Simulation summary

Formula; Space group; System; Theory; Remark; Electron affinity [eV]; experiment
LiRbF₂; C2/c; (001) facet, 3.9 Å film; DFT-PBEsol; -; 0.96; -
PbF2; Fm-3m; (111) surface, 3.5 Å film; DFT (LDA); -; 3.71; -
AgP₂BiSe₆; R3̄; two-dimensional structure, 2 layers; r2SCAN+D3(BJ); -; 3.92; -
GaInSeTe; Cm; two-dimensional structure, 1 layer; r2SCAN+D3(BJ); doubtful; 4.02; -
Sc₅YN₆; C2/m; (100) facet, 14.6 Å film; DFT-PBE; -; 3.33; -
Ge₄Se₃S; -; two-dimensional structure; DFT-PBE; -; 3.38; -
bismuth telluride (Bi₂Te₃); R3̄m; two-dimensional structure, 1 layer; r2SCAN+D4; -; 4.33; Bi2Te3 (R-3m): electron affinity = 5.2 eV
IGZO (InGaZnO₄); R3m; (112̄0) facet, 8.4 Å film; HSE06@PBE; -; 4.57; -
ZnCd₂STe₂; Cm; (010) facet, 8.8 Å film; DFT-PBE; -; 3.94; -
CSi₂N₄; P2₁/m; (010) facet, 5.5 Å film; DFT-r2SCAN; -; 3.35; -
ZrSn2S6; C2/m; sheet, 1 layer; rev-vdW-DF2; -; 5.90; -
delafossite YCuO₂; R3̄m; (112̄0) facet, 3.5 Å film; r2SCAN+rVV10; -; 2.16; -
Al₂YN₃; P2₁/m; (100) facet, 11.1 Å film; DFT-r2SCAN; -; 2.56; -
zinc tin nitride (ZnSnN₂); Pca2₁; (100) facet, 11.8 Å film; DFT-r2SCAN; -; 5.03; -
Zn₂SeTe; R3m; (112̄0) facet, 8.4 Å film; DFT-PBE; -; 3.78; -
Pb₂TeSe; Pmc2₁; (110) facet, 6.4 Å film; DFT-PBEsol; -; 3.52; -